Task: estimate the r2SCAN + a Boltzmann size-effect model result for ZrMo2 Laves phase (grain-boundary-free, perfectly rough surfaces (p = 0), orientationally averaged) (remark: not checked against measurements; its bulk resistivity comes from a calculation that missed its lab check).
Answer: square-wire resistivity at 295 K and 5 nm linewidth 36.4 μΩ cm, square-wire resistivity at 295 K and 10 nm linewidth 24.5 μΩ cm, square-wire resistivity at 295 K and 20 nm linewidth 18.5 μΩ cm and square-wire resistivity at 295 K and 50 nm linewidth 15.0 μΩ cm

Q: What does r2SCAN + a Boltzmann size-effect model give for orthorhombic Mo2CoB2 in Immm (J ⟂ [100] within the (001) surface plane, single crystal, Fuchs-Sondheimer-type diffuse surfaces with p = 0) (remark: not checked against measurements; its bulk resistivity comes from a calculation that missed its lab check)?
A: The square-wire resistivity at 295 K and 5 nm linewidth is 29.7 μΩ cm, the square-wire resistivity at 295 K and 10 nm linewidth is 22.5 μΩ cm and the square-wire resistivity at 295 K and 20 nm linewidth is 19.0 μΩ cm.

Task: estimate the r2SCAN + a Boltzmann size-effect model result for L10 TiGa in P4/mmm ((110) top surface, current in that plane and perpendicular to [001], single crystal with fully diffuse surfaces) (remark: not checked against measurements; its bulk resistivity comes from a calculation that missed its lab check).
Answer: square-wire resistivity at 295 K and 5 nm linewidth 31.6 μΩ cm, square-wire resistivity at 295 K and 10 nm linewidth 21.2 μΩ cm and square-wire resistivity at 295 K and 20 nm linewidth 16.2 μΩ cm

Task: estimate the r2SCAN + a Boltzmann size-effect model result for FeB-type TiSi in Pnma (J ∥ [001] on (110), single crystal, Fuchs-Sondheimer-type diffuse surfaces with p = 0) (remark: not checked against measurements; its bulk resistivity comes from a calculation that missed its lab check).
Answer: square-wire resistivity at 295 K and 5 nm linewidth 78.2 μΩ cm, square-wire resistivity at 295 K and 10 nm linewidth 49.2 μΩ cm and square-wire resistivity at 295 K and 20 nm linewidth 34.3 μΩ cm

Q: What does RPBE + a Boltzmann size-effect model give for CaZn2Al2 in I4/mmm (averaged over orientations, single crystal with fully diffuse surfaces) (remark: not checked against measurements; its bulk resistivity comes from a calculation that missed its lab check)?
A: The square-wire resistivity at 295 K and 5 nm linewidth is 33.8 μΩ cm, the square-wire resistivity at 295 K and 10 nm linewidth is 21.7 μΩ cm, the square-wire resistivity at 295 K and 20 nm linewidth is 15.5 μΩ cm and the square-wire resistivity at 295 K and 50 nm linewidth is 11.9 μΩ cm.

Q: What does r2SCAN + a Boltzmann size-effect model give for tetragonal Mg2Rh in I4/mmm (J ∥ [010] on (100), single crystal, Fuchs-Sondheimer-type diffuse surfaces with p = 0) (remark: not checked against measurements; its bulk resistivity comes from a calculation that missed its lab check)?
A: The square-wire resistivity at 295 K and 5 nm linewidth is 41.3 μΩ cm, the square-wire resistivity at 295 K and 10 nm linewidth is 24.1 μΩ cm and the square-wire resistivity at 295 K and 20 nm linewidth is 15.3 μΩ cm.

Task: estimate the r2SCAN + a Boltzmann size-effect model result for V3B2 in P4/mbm (averaged over orientations, single crystal with fully diffuse surfaces) (remark: not checked against measurements; its bulk resistivity comes from a calculation that missed its lab check).
Answer: square-wire resistivity at 295 K and 5 nm linewidth 39.8 μΩ cm, square-wire resistivity at 295 K and 10 nm linewidth 24.9 μΩ cm, square-wire resistivity at 295 K and 20 nm linewidth 17.3 μΩ cm and square-wire resistivity at 295 K and 50 nm linewidth 12.8 μΩ cm

Task: estimate the PBEsol + a Boltzmann size-effect model result for L21 Ni2ZnGe (grain-boundary-free, perfectly rough surfaces (p = 0), orientationally averaged) (remark: not checked against measurements; its bulk resistivity comes from a calculation that missed its lab check).
Answer: square-wire resistivity at 295 K and 5 nm linewidth 32.0 μΩ cm, square-wire resistivity at 295 K and 10 nm linewidth 24.3 μΩ cm, square-wire resistivity at 295 K and 20 nm linewidth 20.3 μΩ cm and square-wire resistivity at 295 K and 50 nm linewidth 18.0 μΩ cm

Task: estimate the r2SCAN + a Boltzmann size-effect model result for alpha-ThSi2-type LaSi2 in I41/amd (J ∥ [010] on (101), single crystal, Fuchs-Sondheimer-type diffuse surfaces with p = 0) (remark: not checked against measurements; its bulk resistivity comes from a calculation that missed its lab check).
Answer: square-wire resistivity at 295 K and 5 nm linewidth 45.2 μΩ cm, square-wire resistivity at 295 K and 10 nm linewidth 33.8 μΩ cm and square-wire resistivity at 295 K and 20 nm linewidth 27.8 μΩ cm

Q: What does RPBE + a Boltzmann size-effect model give for PtCd in P4/mmm (averaged over orientations, single crystal with fully diffuse surfaces) (remark: not checked against measurements; its bulk resistivity comes from a calculation that missed its lab check)?
A: The square-wire resistivity at 295 K and 5 nm linewidth is 28.1 μΩ cm, the square-wire resistivity at 295 K and 10 nm linewidth is 16.6 μΩ cm, the square-wire resistivity at 295 K and 20 nm linewidth is 10.7 μΩ cm and the square-wire resistivity at 295 K and 50 nm linewidth is 7.02 μΩ cm.

Task: estimate the r2SCAN + a Boltzmann size-effect model result for CrB-type NbB in Cmcm (J ∥ [100] on (011), single crystal, Fuchs-Sondheimer-type diffuse surfaces with p = 0) (remark: not checked against measurements; its bulk resistivity comes from a calculation that missed its lab check).
Answer: square-wire resistivity at 295 K and 5 nm linewidth 61.0 μΩ cm, square-wire resistivity at 295 K and 10 nm linewidth 36.6 μΩ cm and square-wire resistivity at 295 K and 20 nm linewidth 24.2 μΩ cm

Task: estimate the r2SCAN + a Boltzmann size-effect model result for L12 MgAg3 in Pm-3m (J ⟂ [001] within the (110) surface plane, single crystal, Fuchs-Sondheimer-type diffuse surfaces with p = 0) (remark: not checked against measurements; its bulk resistivity comes from a calculation that missed its lab check).
Answer: square-wire resistivity at 295 K and 5 nm linewidth 17.2 μΩ cm, square-wire resistivity at 295 K and 10 nm linewidth 10.4 μΩ cm and square-wire resistivity at 295 K and 20 nm linewidth 6.81 μΩ cm

Q: What does r2SCAN + a Boltzmann size-effect model give for RhSi in Pnma ((100) top surface, current along [010], single crystal with fully diffuse surfaces) (remark: not checked against measurements; its bulk resistivity comes from a calculation that missed its lab check)?
A: The square-wire resistivity at 295 K and 5 nm linewidth is 39.5 μΩ cm, the square-wire resistivity at 295 K and 10 nm linewidth is 31.2 μΩ cm and the square-wire resistivity at 295 K and 20 nm linewidth is 27.3 μΩ cm.

Task: estimate the PBEsol + a Boltzmann size-effect model result for L12 TiRh3 (grain-boundary-free, perfectly rough surfaces (p = 0), orientationally averaged) (remark: not checked against measurements; its bulk resistivity comes from a calculation that missed its lab check).
Answer: square-wire resistivity at 295 K and 5 nm linewidth 25.3 μΩ cm, square-wire resistivity at 295 K and 10 nm linewidth 18.2 μΩ cm, square-wire resistivity at 295 K and 20 nm linewidth 14.6 μΩ cm and square-wire resistivity at 295 K and 50 nm linewidth 12.5 μΩ cm

Q: What does r2SCAN + a Boltzmann size-effect model give for tetragonal MgPd5P in P4/mmm (J ∥ [100] on (001), single crystal, Fuchs-Sondheimer-type diffuse surfaces with p = 0) (remark: not checked against measurements; its bulk resistivity comes from a calculation that missed its lab check)?
A: The square-wire resistivity at 295 K and 5 nm linewidth is 44.5 μΩ cm, the square-wire resistivity at 295 K and 10 nm linewidth is 28.7 μΩ cm and the square-wire resistivity at 295 K and 20 nm linewidth is 20.5 μΩ cm.

Q: What does r2SCAN + a Boltzmann size-effect model give for Ag in Fm-3m ((001) top surface, current in that plane and perpendicular to [110], single crystal with fully diffuse surfaces) (remark: not checked against measurements)?
A: The square-wire resistivity at 295 K and 5 nm linewidth is 13.8 μΩ cm, the square-wire resistivity at 295 K and 10 nm linewidth is 8.17 μΩ cm and the square-wire resistivity at 295 K and 20 nm linewidth is 5.17 μΩ cm.

Q: What does r2SCAN + a Boltzmann size-effect model give for tetragonal Pd5ZnP in P4/mmm (J ∥ [100] on (001), single crystal, Fuchs-Sondheimer-type diffuse surfaces with p = 0) (remark: not checked against measurements; its bulk resistivity comes from a calculation that missed its lab check)?
A: The square-wire resistivity at 295 K and 5 nm linewidth is 42.2 μΩ cm, the square-wire resistivity at 295 K and 10 nm linewidth is 27.3 μΩ cm and the square-wire resistivity at 295 K and 20 nm linewidth is 19.8 μΩ cm.

Task: estimate the r2SCAN + a Boltzmann size-effect model result for tetragonal YRu2Si2 in I4/mmm (grain-boundary-free, perfectly rough surfaces (p = 0), orientationally averaged) (remark: not checked against measurements; its bulk resistivity comes from a calculation that missed its lab check).
Answer: square-wire resistivity at 295 K and 5 nm linewidth 43.5 μΩ cm, square-wire resistivity at 295 K and 10 nm linewidth 29.5 μΩ cm, square-wire resistivity at 295 K and 20 nm linewidth 22.4 μΩ cm and square-wire resistivity at 295 K and 50 nm linewidth 18.4 μΩ cm

Q: What does r2SCAN + a Boltzmann size-effect model give for θ-TaN (J ∥ [11-20] on (0001), single crystal, Fuchs-Sondheimer-type diffuse surfaces with p = 0) (remark: not checked against measurements; its bulk resistivity comes from a calculation that missed its lab check)?
A: The square-wire resistivity at 295 K and 5 nm linewidth is 377 μΩ cm, the square-wire resistivity at 295 K and 10 nm linewidth is 211 μΩ cm and the square-wire resistivity at 295 K and 20 nm linewidth is 124 μΩ cm.

Task: estimate the r2SCAN + a Boltzmann size-effect model result for CaCu5-type SrCu5 (J ∥ [-12-10] on (10-11), single crystal, Fuchs-Sondheimer-type diffuse surfaces with p = 0) (remark: not checked against measurements; its bulk resistivity comes from a calculation that missed its lab check).
Answer: square-wire resistivity at 295 K and 5 nm linewidth 36.4 μΩ cm, square-wire resistivity at 295 K and 10 nm linewidth 25.4 μΩ cm and square-wire resistivity at 295 K and 20 nm linewidth 19.6 μΩ cm

Task: estimate the r2SCAN + a Boltzmann size-effect model result for α-Rh2As (J ∥ [110] on (001), single crystal, Fuchs-Sondheimer-type diffuse surfaces with p = 0) (remark: not checked against measurements; its bulk resistivity comes from a calculation that missed its lab check).
Answer: square-wire resistivity at 295 K and 5 nm linewidth 25.9 μΩ cm, square-wire resistivity at 295 K and 10 nm linewidth 15.0 μΩ cm and square-wire resistivity at 295 K and 20 nm linewidth 9.54 μΩ cm

Q: What does r2SCAN + a Boltzmann size-effect model give for tetragonal ScCu2 in I4/mmm (grain-boundary-free, perfectly rough surfaces (p = 0), orientationally averaged) (remark: not checked against measurements; its bulk resistivity comes from a calculation that missed its lab check)?
A: The square-wire resistivity at 295 K and 5 nm linewidth is 41.4 μΩ cm, the square-wire resistivity at 295 K and 10 nm linewidth is 26.9 μΩ cm, the square-wire resistivity at 295 K and 20 nm linewidth is 19.6 μΩ cm and the square-wire resistivity at 295 K and 50 nm linewidth is 15.3 μΩ cm.

Q: What does r2SCAN + a Boltzmann size-effect model give for D022 TaNi3 (J ∥ [100] on (001), single crystal, Fuchs-Sondheimer-type diffuse surfaces with p = 0) (remark: not checked against measurements; its bulk resistivity comes from a calculation that missed its lab check)?
A: The square-wire resistivity at 295 K and 5 nm linewidth is 24.7 μΩ cm, the square-wire resistivity at 295 K and 10 nm linewidth is 17.4 μΩ cm and the square-wire resistivity at 295 K and 20 nm linewidth is 13.2 μΩ cm.

Q: What does r2SCAN + a Boltzmann size-effect model give for hexagonal Ru2B3 in P63/mmc (grain-boundary-free, perfectly rough surfaces (p = 0), orientationally averaged) (remark: not checked against measurements; its bulk resistivity comes from a calculation that missed its lab check)?
A: The square-wire resistivity at 295 K and 5 nm linewidth is 37.9 μΩ cm, the square-wire resistivity at 295 K and 10 nm linewidth is 21.7 μΩ cm, the square-wire resistivity at 295 K and 20 nm linewidth is 13.5 μΩ cm and the square-wire resistivity at 295 K and 50 nm linewidth is 8.53 μΩ cm.

Q: What does r2SCAN + a Boltzmann size-effect model give for OsSi in Pm-3m ((001) top surface, current along [100], single crystal with fully diffuse surfaces) (remark: not checked against measurements; its bulk resistivity comes from a calculation that missed its lab check)?
A: The square-wire resistivity at 295 K and 5 nm linewidth is 24.4 μΩ cm, the square-wire resistivity at 295 K and 10 nm linewidth is 14.6 μΩ cm and the square-wire resistivity at 295 K and 20 nm linewidth is 9.55 μΩ cm.

Task: estimate the r2SCAN + a Boltzmann size-effect model result for tetragonal SrCu2Si2 in I4/mmm (grain-boundary-free, perfectly rough surfaces (p = 0), orientationally averaged) (remark: not checked against measurements; its bulk resistivity comes from a calculation that missed its lab check).
Answer: square-wire resistivity at 295 K and 5 nm linewidth 34.8 μΩ cm, square-wire resistivity at 295 K and 10 nm linewidth 22.4 μΩ cm, square-wire resistivity at 295 K and 20 nm linewidth 16.1 μΩ cm and square-wire resistivity at 295 K and 50 nm linewidth 12.4 μΩ cm

Task: estimate the r2SCAN + a Boltzmann size-effect model result for S phase (Al2CuMg) (J ⟂ [1-10] within the (110) surface plane, single crystal, Fuchs-Sondheimer-type diffuse surfaces with p = 0) (remark: not checked against measurements; its bulk resistivity comes from a calculation that missed its lab check).
Answer: square-wire resistivity at 295 K and 5 nm linewidth 20.3 μΩ cm, square-wire resistivity at 295 K and 10 nm linewidth 13.0 μΩ cm and square-wire resistivity at 295 K and 20 nm linewidth 9.18 μΩ cm

Q: What does PBEsol + a Boltzmann size-effect model give for Zr2Si in I4/mcm (averaged over orientations, single crystal with fully diffuse surfaces) (remark: not checked against measurements; its bulk resistivity comes from a calculation that missed its lab check)?
A: The square-wire resistivity at 295 K and 5 nm linewidth is 65.1 μΩ cm, the square-wire resistivity at 295 K and 10 nm linewidth is 43.8 μΩ cm, the square-wire resistivity at 295 K and 20 nm linewidth is 33.0 μΩ cm and the square-wire resistivity at 295 K and 50 nm linewidth is 26.8 μΩ cm.

Task: estimate the r2SCAN + a Boltzmann size-effect model result for Ga in Cmcm ((011) top surface, current in that plane and perpendicular to [100], single crystal with fully diffuse surfaces) (remark: not checked against measurements; the lattice has imaginary phonons at 295 K in one or more functionals).
Answer: square-wire resistivity at 295 K and 5 nm linewidth 24.6 μΩ cm, square-wire resistivity at 295 K and 10 nm linewidth 17.0 μΩ cm and square-wire resistivity at 295 K and 20 nm linewidth 13.2 μΩ cm

Task: estimate the r2SCAN+SOC + a Boltzmann size-effect model result for ZrSi2-type LuGe2 (grain-boundary-free, perfectly rough surfaces (p = 0), orientationally averaged) (remark: not checked against measurements; its bulk resistivity comes from a calculation that missed its lab check).
Answer: square-wire resistivity at 295 K and 5 nm linewidth 59.7 μΩ cm, square-wire resistivity at 295 K and 10 nm linewidth 43.7 μΩ cm, square-wire resistivity at 295 K and 20 nm linewidth 35.8 μΩ cm and square-wire resistivity at 295 K and 50 nm linewidth 31.5 μΩ cm

Q: What does r2SCAN + a Boltzmann size-effect model give for LaPd2Si2 in I4/mmm ((100) top surface, current in that plane and perpendicular to [010], single crystal with fully diffuse surfaces) (remark: not checked against measurements; its bulk resistivity comes from a calculation that missed its lab check)?
A: The square-wire resistivity at 295 K and 5 nm linewidth is 21.8 μΩ cm, the square-wire resistivity at 295 K and 10 nm linewidth is 16.2 μΩ cm and the square-wire resistivity at 295 K and 20 nm linewidth is 13.3 μΩ cm.

Q: What does r2SCAN + a Boltzmann size-effect model give for FeSi-type PtAl (grain-boundary-free, perfectly rough surfaces (p = 0), orientationally averaged) (remark: not checked against measurements; its bulk resistivity comes from a calculation that missed its lab check; leaves out conduction by topological surface states)?
A: The square-wire resistivity at 295 K and 5 nm linewidth is 96.8 μΩ cm, the square-wire resistivity at 295 K and 10 nm linewidth is 60.0 μΩ cm, the square-wire resistivity at 295 K and 20 nm linewidth is 41.0 μΩ cm and the square-wire resistivity at 295 K and 50 nm linewidth is 29.5 μΩ cm.